Q: What does PBE give for Fe1 Mg3 S8 [R-3, #148] ((11-20) biaxial strain, ε = -1.5%)?
A: The calculated smallest direct gap is 0.900 eV.

Task: estimate the PBE result for GeSi3O8 [P-4m2].
Answer: calculated smallest direct gap 4.883 eV

Task: estimate the PBEsol result for Ge2 N4 Sn1 [Imma, #74] ((001) biaxial strain, ε = -2%).
Answer: calculated smallest direct gap 1.066 eV

Task: estimate the HSEsol result for Hf1 O8 Ti2 Zr1 [Pmmm, #47].
Answer: calculated smallest direct gap 3.351 eV